{"compound": "Cu/Pt(111) (single Cu adatom, 0.25 ML S)", "method": "DFT-PBEsol", "remark": "the same calculation in r2SCAN+rVV10 missed its lab check on metal adatoms; the added element's arrangement is assumed", "adsorption energy from the free atom (negative if bound) [eV]": -3.077}
{"compound": "m-hafnium(IV) oxide", "system": "substitutional titanium on the hafnium site adjacent to the fluorine interstitial (Ti_Hf–F_i), charge -2, spin 1/2, about C1 symmetry, nucleus: Hf with 7 O at 2.01 to 2.32 Å, 3.72 Å from the atom with the most spin", "method": "PBEsol on HSE06 geometries", "remark": "hardly checked against measurements for such a metal; the isotropic part lacks core polarization", "isotropic ¹⁷⁷Hf hyperfine coupling a [MHz]": 14.6, "axial ¹⁷⁷Hf hyperfine coupling b (A∥ = a + 2b) [MHz]": 0.71}
{"compound": "elemental tantalum", "space_group": "Im-3m, No. 229", "system": "S interstitial at the 1/2⟨111⟩ screw dislocation, b = 1/2⟨111⟩, ξ ∥ ⟨111⟩, defect repeated periodically every 8.5 Å along the line", "method": "r2SCAN on PBEsol geometries", "remark": "this method missed its lab check", "binding energy to the dislocation (positive if they attract) [eV]": 0.75}
{"compound": "Si(100)-(2×1):H with H–Si–Si–H dimers", "system": "V atom (in Cl2OV; bonded to O and 2 Cl, and to Si of the surface) of the adsorbed product of the step Si-H* + VOCl3 → Si-VOCl2* + HCl, θ = 0.85 nm⁻²", "method": "r2SCAN+rVV10", "remark": "the product may have lower forms", "bond length V-O [Å]": 1.57, "bond length V-Cl [Å]": 2.15, "bond length V-Si (to the surface) [Å]": 2.48, "height above the adsorbate-free surface's top heavy atom [Å]": 2.1}
{"compound": "m-HfO2(001) on a-SiO2", "system": "O atom (bonded to 2 Si at 1.62 to 1.65 Å with an angle of 132°; 2.6 Å from the defect's centre; 6.3 Å into the amorphous SiO2 from the interface) at an O vacancy (charge 0; 4.9 Å into the amorphous SiO2 from the interface) in a stack", "method": "r2SCAN ΔSCF on HSE06 geometries", "remark": "atoms' shifts narrowly missed their lab check; one small model of the interface", "core-level O 1s binding-energy shift (relative to the same atom without the defect) [eV]": -0.22}
{"compound": "carbon", "space_group": "Fd-3m, No. 227", "system": "substitutional nickel (Ni_C), q = 0, S = 1, approx. C3v", "method": "DD-PBE0 on HSE06 geometries", "net spin on all the C atoms [electrons]": 1.21, "net spin on all the Ni atoms [electrons]": 0.79}
{"compound": "3C-SiC", "space_group": "F-43m", "system": "Ni on Si's site, 3C polytype, charge 0, spin 1, about Cs symmetry, nucleus: Ni with 4 C at 1.95 to 1.96 Å, part of the defect and with the most spin", "method": "PBEsol on HSE06 geometries", "net spin on the atom (in its Voronoi cell) [electrons]": 0.822}
{"compound": "Si2CN4", "space_group": "Aea2", "system": "interstitial Cr", "method": "DFT (r2SCAN)", "Bader charge of the Cr atom (defect charge -4) [e]": 1.33}